Computed values

r2SCAN predicts that vacancy-compensated Ca-doped Pca2₁ HfO2, Ca on 3.12% of cation sites and vacancies on 1.56% of O sites (biaxially strained (-3%) (001) film, one Hf31CaO63 special quasi-random supercell, monodomain state, direction 1 the long axis and direction 3 the polar axis, with P measured from fluorite) (remark: not checked against measurements; functionals disagree widely) has a piezoelectric modulus d33,f of a laterally clamped film along the surface normal of -0.62 pm/V.
r2SCAN predicts that O-substituted wurtzite AlN (anion-site fraction 6.25%) with compensating cation vacancies (cation-site fraction 2.08%) ((0001) film at 0% biaxial strain, Al47N45O3 cell, single domain) (remark: the same calculation in r2SCAN+rVV10 missed its lab check) has a piezoelectric modulus d33,f of a laterally clamped film along the surface normal of 3.92 pm/V.
LDA gives wurtzite Al0.67Sc0.33N alloyed with Ga at 8.33% of the cation sites ((0001) film, biaxial strain ε = +2%, one Al28Sc16Ga4N48 quasirandom cell, no domain walls) (remark: the same calculation in r2SCAN+rVV10 missed its lab check) a piezoelectric modulus d33,f of a laterally clamped film along the surface normal of 25.16 pm/V.
PBEsol gives wurtzite AlN alloyed with Gd at 33.3% of the cation sites ((0001) film, biaxial strain ε = 0%, one Al32Gd16N48 quasirandom cell, no domain walls) (remark: the same calculation in r2SCAN+rVV10 missed its lab check) a piezoelectric modulus d33,f of a laterally clamped film along the surface normal of 8.79 pm/V.